Task: estimate the r2SCAN result for a self-trapped electron in rhombohedral ZnSnF$_6$ (zinc tin fluoride) (R-3, #148).
Answer: trapping energy E$_{trap}$ 0.34 eV, level depth from the CBM (E$_{CBM}$ − E) 2.09 eV, distortion energy E$_{dist}$ 1.75 eV and barrier height for site-to-site hopping 0.34 eV